Simulation summary

* Ba2LaAg5S6 (C2/m), O substituting for S (next to 5 Ag), 1 in 12: HSE06 calculated widest band gap in the vicinity of the Fermi level 2.329 eV, calculated E<sub>gap</sub> (HOMO-LUMO) 2.329 eV
* Sc<sub>2</sub>IrPt<sub>3</sub> (R-3m, No. 166): PBEsol atomic volume 17 Å³/atom
* HfNbWC<sub>3</sub> (P3m1, No. 156), Sc on the Hf site, 1/4 substitution: SG4 (remark: doubtful: the cells may differ in a second way, such as a distortion that only some of them made, so their differences needn't come from the stated change) substitution energy E<sub>sub</sub> 0.1 eV
* OsCl4 (Cmmm), neutral Cl vacancy (1-fold site), 30-atom cell: HSE06+D3(BJ) calculated E<sub>gap</sub> (HOMO-LUMO) 1.126 eV, total spin moment m<sub>s</sub> of the cell 1 Bohr magnetons, maximum site-projected spin moment 1.274 Bohr magnetons
* Pt<sub>2</sub>SnBi (P-6m2, No. 187): optB86b-vdW density of states within about 0.2 eV of the Fermi energy 0.413 states/eV per atom, mean magnitude of the group velocity on the Fermi surface 8.392 10⁵ m/s
* Sr<sub>4</sub>GeS<sub>5</sub> (I4, No. 79), In on the Sr site, 1/16 substitution: r2SCAN+rVV10 total spin moment m<sub>s</sub> of the cell 1 Bohr magnetons, maximum site-projected spin moment 0.290 Bohr magnetons
* Y<sub>2</sub>LuScO<sub>6</sub> (P-6m2, No. 187), N on the O site (next to 3 Lu), 1/18 substitution: PBEsol substitution energy E<sub>sub</sub> 5.3 eV
* BaYB<sub>12</sub> (P4/mmm, No. 123), neutral Y self-interstitial, 28 atoms/cell: HSE06 density of states within about 0.4 eV of the Fermi energy 0.120 states/eV per atom
* beta′-Mg<sub>9</sub>Si<sub>5</sub>: optPBE-vdW (remark: doubtful: it includes the strain energy of another functional's geometry) ΔE<sub>f</sub> -0.1 eV per atom
* ZrTiFe2 (P4/mmm), (110) surface, 6.4 Å film: PBEsol (remark: doubtful) spin polarization P close to the Fermi level -45.59 %
* Zr3Ga5 (Cmcm): r2SCAN+SOC density of states within about 0.4 eV of the Fermi energy 0.350 states/eV per atom
* VS(11-20) surface (P-6m2, No. 187), film 10.9 angstroms in thickness: r²SCAN (remark: doubtful) density of states within about 0.2 eV of the Fermi energy 0.451 states/eV per atom, spin polarization P close to the Fermi level -8.63 %, maximum site-projected spin moment 2.004 Bohr magnetons